First-principles data

Compound  System  Method  Remark  Charge state of lowest formation energy for EF from Ev to Ec of 4H-SiC [e]
undercoordinated Si site (three O neighbors, one dangling bond) to which F has been added near the boundary between SiO2 and the polar planes of 4H-SiC  in a-SiO2 4.6 Å from interface 1, the Si-face 4H-SiC(0001)/a-SiO2 interface  HISS  one site in one model; shallow levels aren't counted; a lower structure may be missing  0.00